Calculated properties

r2SCAN+rVV10 run on NaAlPo2 in I4/mcm finished: volume per atom = 30.9 Å³/atom
r2SCAN+rVV10 run on LaThAu in Pnma, no spin finished: volume per atom = 29.1 Å³/atom
RPBE run on ErPtIn in P-62m, (11-21) surface plane finished: DFT (RPBE) adsorption energy for H* = -0.34 eV, RPBE adsorption energy of CH3 = 0.71 eV, RPBE ΔΔE_ads (H − CH3) = -1.06 eV
DFT (PBE) run on ThRuSi in P4/nmm finished: maximum local moment m_max = 0.04 μB, volume magnetization μ0M = 0.02 T, magnitude of the spin polarization at the Fermi level = 37 %
Our DFT code (PBEsol) run on Si: the Si(001) surface with 2 Ge, 1 Sb and 1 Si added, structure 77877e finished: energy difference ΔE with respect to the starting configuration = -1.10 eV
r2SCAN (on a learned potential's structures, which DFT didn't relax again where its forces were small, with any size correction from that potential's own relaxations) run on Sr3ScRhO6 in R-3c, ion: Cu, by: interstitial, directions: 1 finished: Cu interstitial migration energy Em = 0.87 eV
DFT (PBEsol) run on Sc4Sn2C in I4/mmm finished: volume per atom = 20.5 Å³/atom
r2SCAN+rVV10 run on Tl2O in R-3m finished: volume per atom = 22.6 Å³/atom
r2SCAN+U run on Ba2CoWO6 in Fm-3m finished: ΔHf = -2.63 eV atom⁻¹
DFT (r2SCAN) run on HfO2: polar orthorhombic HfO2 with 1 H added, in charge state +1, structure 88b0ec finished: energy difference ΔE with respect to the starting configuration = -0.72 eV
hybrid DFT (HSE06) run on ZnGa2GeN4 in I-4 finished: ΔHf = -0.39 eV atom⁻¹
DFT (PBE) run on LuIn in P4/mmm finished: ρ = 9.55 g/cm³, signed distance to the hull of all other phases (positive above) = -14 meV/atom, atomisation energy per atom = 3.63 eV atom⁻¹, DOS at EF = 0.81 per eV per atom
HSE06+D3 run on Cd2SnS4 in I-4 finished: net spin moment = 0.00 Bohr magnetons per atom
DFT (r2SCAN) run on DyBO3 in P-1 finished: self-trapped hole level depth = 2.45 eV, self-trapping energy for holes = 0.94 eV
Our DFT code (LDA) run on Ag/MgS(1 ML)/GaAs(110) finished: n-type SBH = 1.41 eV, log₁₀ of the areal density of midgap states = 13.92 per eV and cm², work per unit area to separate the interface into two free surfaces = 1.35 J m⁻², pinning factor S = 0.37
DFT (r2SCAN) run on face-centered cubic Pb, (001) surface plane finished: E_surf = 0.29 J m⁻² [observed: Pb (fcc, Fm-3m): mean surface energy = 0.61 J/m² (value for 0 K)]
HSE06, with the vacuum from r2SCAN+rVV10 run on TlGaF6 in R-3, (11-26) surface finished: IP_HSE06 = 11.17 eV, HSE06 electron affinity of the most stable surface = 6.15 eV
DFT (r2SCAN) run on AcCuGe in P63/mmc, (10-12) surface plane finished: E_surf = 0.97 J m⁻²
HSE (25% exact exchange, 33% in cubic BN) run on BAs, doped with 10^19.25 cm⁻³ Be, grown at 900 °C with anion share 1 finished: acceptor ionization energy EA = 0.0488 eV
Our DFT code (PBE) run on Os/Ru(0001), 200 °C, 100 Pa finished: minimum exchange energy with the second layer = -0.23 eV, activation barrier for OH + H = 0.84 eV
Quantum ESPRESSO (PBE) run on 9 µm of 2H-BN, doped to 2e15 cm⁻³ (remark: an upper limit) finished: log10 of the tunneling current density at breakdown = -20 A/cm²
r2SCAN+rVV10 run on K2BeO2 in P21/c finished: volume per atom = 15.6 Å³/atom
DFT (r2SCAN) run on AcCu in Pnma, (001) surface finished: E_surf = 0.83 J m⁻²
Our DFT code (rVV10) run on Cd MOF-74 with Ni on 3 of six sites and H on its rings finished: PH3 binding energy = 88.3 kJ mol⁻¹, CO2 binding energy = 42.4 kJ mol⁻¹, diameter of the largest included sphere (Di) = 11.6 Å, diameter of the largest free sphere (Df) = 11 Å
VASP (PBEsol with hybrid band edges) run on SnSe, doped with 10^17.2 cm⁻³ Na, grown at 450 °C with anion share 1 finished: log10 hole carrier concentration (cm-3) = 18.80, compensating charge density (log10 of the value in cm⁻³) = 13.37, supersaturation Δμ = -0.562 eV
DFT (r2SCAN) run on ScMg2 in P4/nmm finished: ΔHf = -0.03 eV atom⁻¹
DFT (PBEsol) run on Tl2Sr3Pb2F12 in C2/m finished: volume per atom = 18.4 Å³/atom
DFT (r2SCAN) run on Na5C2H3Cl5 in P2/m finished: ρ = 2.04 g/cm³, signed distance to the hull of all other phases (positive above) = 39 meV/atom, atomisation energy per atom = 3.70 eV atom⁻¹
DFT (r2SCAN) run on ScSn2 in I41/amd finished: volume per atom = 23.5 Å³/atom
DFT (PBE) run on Pt2Be in I4/mmm finished: ΔHf = -0.56 eV atom⁻¹
DFT (r2SCAN) run on TbScAl4 in R-3m finished: volume per atom = 19.1 Å³/atom
DFT (PBE) run on La3InC in Pm-3m, (110) surface plane (remark: perhaps lowered by a distortion) finished: E_surf = 0.75 J m⁻²